Calculated properties

- P3m1 CuScS2(11-20) on F-43m InP(110): r2SCAN+rVV10 ideal work of separation (W_sep) 0.65 J/m², closest atomic contact across the interface 2.22 Å, dipole-induced potential shift at the interface 0.18 eV
- CuAu(101) on ZrO2(−111) (baddeleyite structure): r2SCAN+rVV10 with HSE06 band edges Schottky barrier Φ_n 1.73 eV
- P42/mnm TiO2(100) on I-43m Ca4Al6O13(100): r2SCAN+rVV10 ideal work of separation (W_sep) 1.06 J/m², closest atomic contact across the interface 1.73 Å, dipole-induced potential shift at the interface 1.28 eV
- Zn (0001) on hexagonal GaN (10-10): r2SCAN+rVV10 (remark: this method failed a lab check: work of separation) ideal work of separation (W_sep) 1.32 J/m²